Computed values

- tetragonal ZrW2N3 [I4/mmm]: MACE-MPA-0 (machine-learned potential) formation energy per atom -0.61 eV atom⁻¹
- orthorhombic W4Ni3 [Fmm2]: PBE formation energy per atom 0.09 eV atom⁻¹
- orthorhombic NaLuTi2O6 [Amm2]: r²SCAN formation energy per atom -3.22 eV atom⁻¹
- trigonal NbSnS3Se [P3m1]: PBE+D3(BJ) formation energy per atom -0.71 eV atom⁻¹
- Pb2HfSnO6 [P4/mmm]: PBE (remark: doubtful: it includes the strain energy of another functional's geometry) formation energy per atom -1.93 eV atom⁻¹
- rhombohedral CuGaSn2O6 [R3]: PBEsol (remark: doubtful: it includes the strain energy of another functional's geometry) formation energy per atom -1.45 eV atom⁻¹
- tetragonal Mn2GaAlGe2 [P4mm]: PBEsol formation energy per atom -0.19 eV atom⁻¹
- trigonal InGaNSb [P3m1]: PBE+D4 formation energy per atom 0.10 eV atom⁻¹
- trigonal Ge2Ga2Te5 [P-3m1]: r²SCAN+rVV10 formation energy per atom -0.13 eV atom⁻¹
- tetragonal HoOs2Sn2 [I4/mmm]: r²SCAN+rVV10 (remark: doubtful: it includes the strain energy of another functional's geometry) formation energy per atom 0.02 eV atom⁻¹
- TaS2, 2D slab: PBEsol formation energy per atom -1.11 eV atom⁻¹
- monoclinic SnSi4C5 [Cm]: PET-OMAD-S (machine-learned potential) formation energy per atom -0.01 eV atom⁻¹
- tetragonal Hf3SnO8 [P-4m2]: SevenNet-0 (machine-learned potential) formation energy per atom -3.03 eV atom⁻¹
- tetragonal Al2AsSb [P-4m2]: PBE formation energy per atom -0.30 eV atom⁻¹
- monoclinic CoNi3SiGe3 [Pm]: vdW-DF-cx (remark: doubtful: it includes the strain energy of another functional's geometry) formation energy per atom -0.34 eV atom⁻¹
- tetragonal Cu2ZnGeSe4 [I-4]: PET-OMat-S+D3(BJ) (machine-learned potential) formation energy per atom -0.31 eV atom⁻¹